According to DFT (r2SCAN), CuDy3GeS7 (P63, No. 173) (300 K) has a median free path of the heat carriers of 40 nm, a median heat-carrier speed of 2.3 km/s and a median phonon scattering time for heat-carrying modes of 15 ps. At the r2SCAN+rVV10 level, orthorhombic germanium(IV) sulfide (600 K) shows a median free path of the heat carriers of 4.7 nm, a median heat-carrier speed of 1.6 km/s and a median phonon scattering time for heat-carrying modes of 2.7 ps.